DFT results

Crystal & Space group & Case & Theory & Ionization energy [eV] \\
\hline
MgZn2S3 & Imm2, #44 & (010)-oriented surface, 17.4 Å thick layer & sX-LDA & 7.18 \\
CaCuAs & P-6m2, #187 & (11-20)-oriented surface, 4.1 Å thick layer & HSE06 & 3.63 \\